monoclinic PbBiO2F(001) surface (P21/m, No. 11), film thickness 14.4 Å
functional: HSE
VBM depth below vacuum: 5.16 eV

cubic MnAl (Pm-3m, No. 221)
functional: HSE
net magnetization: 1.74 μB per atom

tetragonal Ba3Ru2O7 (I4/mmm, No. 139), neutral Ba monovacancy (12-fold site), relative to the pure elements, supercell of 24 atoms
functional: GGA-PBEsol
remark: doubtful
formation enthalpy: 5.79 eV

trigonal Ba2PdSn6(10-10) surface (P-3m1, No. 164), film thickness 17.8 Å
functional: GGA-PBEsol
calculated Eg: 0.00 eV

Ni3Si (Pm-3m), Ti substituting for Si, 1 in 8
functional: MACE-MPA-0 (machine-learned potential)
substitution energy E_sub: -0.01 eV

tetragonal Pt2CuAl (P4/mmm, No. 123), Sb substitutional on Cu, 1-in-8 replacement
functional: PET-OMAD-S (machine-learned potential)
substitution energy E_sub: 1.33 eV

tetragonal CaPtSiGe2 (I4mm, No. 107)
functional: PET-MAD-S 1.6 (machine-learned potential)
C44: 33.88 GPa
polycrystalline Poisson's ratio ν (Hill average): 0.351
polycrystalline longitudinal elastic wave velocity vl: 4.201 km/s
S-wave velocity of the polycrystalline material: 2.010 km/s
Debye temperature from elastic constants: 252.2 K

orthorhombic Y7Pt2Se2(010) surface (Imm2, No. 44), film thickness 15.1 Å
functional: r2SCAN+SOC
workfunction: 3.55 eV

tetragonal Pd4NiIn5(110) surface (P4/mmm, No. 123), film thickness 9.1 Å
functional: GGA-PBEsol
workfunction: 4.56 eV

rock-salt GaP (Fm-3m, No. 225), neutral antisite P on the Ga sublattice, gallium-rich, 32 atoms/cell
functional: PET-OMAD-S (machine-learned potential)
formation enthalpy: 0.26 eV

tetragonal ScPd9Ag2 (P4/mmm, No. 123)
functional: optB86b-vdW
DOS within ~0.4 eV of EF: 0.850 states/eV per atom

Ba3FeRuZnO9 (P3m1)
functional: vdW-DF2
remark: not the ground state; doubtful: it includes the strain energy of another functional's geometry
ΔE_mix vs. P-3m1 Ba3Ru2ZnO9 and P-3m1 Ba3Fe2ZnO9: -14.40 meV per atom

tetragonal Pt2Ni(100) surface (I4/mmm, No. 139), film thickness 5.4 Å
functional: HSE
DOS within ~0.2 eV of EF: 0.342 states/eV per atom
spin polarization near the Fermi level: 22.76 %
largest local spin magnetic moment μ_spin: 1.454 Bohr magnetons

tetragonal PtPdNi2Si2 (P4mm, No. 99), neutral antisite Pd on the Si sublattice (next to 4 Ni, 4 Pd and 1 Pt), 24-atom host supercell
functional: HSE
DOS within ~0.4 eV of EF: 0.352 states/eV per atom

Cs2PbF6 (P-3m1), (11-20) surface, 12.8 Å film
functional: HISS+SOC
remark: doubtful: it includes the strain energy of another functional's geometry
surface formation energy: 0.22 J/m^2

stannite Cu2ZnSiTe4 (I-42m, No. 121), Cr substitutional on Zn, 1-in-4 replacement
functional: r²SCAN
a-axis lattice constant: 6.002 Å
lattice parameter c: 11.86 Å
average nearest-neighbor distance at the 4-coordinate dopant site: 2.707 Å
relative change in mean atomic volume: 0.489 %

hexagonal LaAuAs (P63/mmc, No. 194), Ag substitutional on Au, 1-in-8 replacement
functional: HSE
DOS within ~0.4 eV of EF: 0.528 states/eV per atom

orthorhombic ordered Sr0.5Ca2.5V2O7 (Amm2, No. 38)
functional: GGA-PBEsol
V/N: 11.4 A^3/atom

tetragonal V8Sn(101) surface (I4/mmm, No. 139), film thickness 8.6 Å
functional: GGA-PBEsol
surface formation energy: 2.42 J/m^2

trigonal SrCuO6I (P312, No. 149)
functional: PBEsol+DMFT
maximum long-time d-shell magnetic moment in the paramagnetic phase: 1.564 Bohr magnetons
maximum instantaneous local moment of a d shell: 1.657 Bohr magnetons

monoclinic Sc3Zn4Al2(001) surface (C2/m, No. 12), film thickness 14.5 Å
functional: r²SCAN
surface formation energy: 1.24 J/m^2

tetragonal Ba2TiSe4(100) surface (I4/mmm, No. 139), film thickness 7.4 Å
functional: GGA-PBEsol
surface formation energy: 0.49 J/m^2

trigonal Zr3Co2In3 (P31m, No. 157), neutral antisite In on the Co sublattice, 24-atom host supercell
functional: r²SCAN
DOS within ~0.4 eV of EF: 0.514 states/eV per atom

monoclinic K2SrZn2Se4 (C2/m, No. 12)
functional: r²SCAN
formation energy: -1.38 eV/atom

monoclinic ordered Zr0.5Ti0.5FeH (C2/m, No. 12)
functional: GGA-PBEsol
DOS within ~0.4 eV of EF: 0.665 states/eV per atom
polycrystalline shear modulus in the Voigt-Reuss-Hill approximation: 70.65 GPa
Hill-averaged Young's modulus: 187.9 GPa
highest Gamma-point phonon wavenumber of the calculated cell: 1276 cm-1
ΔE_mix vs. Pmma TiFeH and Pmma ZrFeH: 31.00 meV per atom
polycrystalline Poisson's ratio ν (Hill average): 0.330

orthorhombic LaNbO4(110) surface (Cmc21, No. 36), film thickness 7.6 Å
functional: GGA-PBEsol
VBM depth below vacuum: 5.86 eV

W3CrCN3 (P3m1), neutral Cr-on-W antisite (site 2 of 3), 32-atom cell, from the pure elements
functional: r²SCAN
formation enthalpy: -0.14 eV

ScTiO (P4/nmm), neutral O vacancy, 24-atom cell
functional: v2-sregTM
DOS within ~0.4 eV of EF: 0.815 states/eV per atom

tetragonal Ba2CdSe2F2 (P-4m2, No. 115)
functional: HSE
calculated largest eigenvalue gap in the neighborhood of the Fermi level: 2.862 eV
calculated HOMO-LUMO energy gap ΔEHL: 2.862 eV

trigonal ordered In0.5Al0.5As0.5Sb0.5 (P3m1, No. 156), neutral Al monovacancy, relative to the pure elements, supercell of 36 atoms
functional: HSE
remark: doubtful: it includes the strain energy of another functional's geometry
formation enthalpy: 3.61 eV

monoclinic Sc6GeS5 (C2/m, No. 12), Se substitutional on S (site 3 of 3), 1-in-20 replacement
functional: LDA
remark: doubtful: it includes the strain energy of another functional's geometry
substitution energy E_sub: 0.96 eV

tetragonal Ti2WRh (P4/mmm, No. 123)
functional: MVS
DOS within ~0.2 eV of EF: 0.558 states/eV per atom
mean magnitude of the group velocity on the Fermi surface: 4.426 10⁵ m/s